First-principles data

IrSbTe (space group No. 198) by r²SCAN+rVV10 -> volume 22 Å³/atom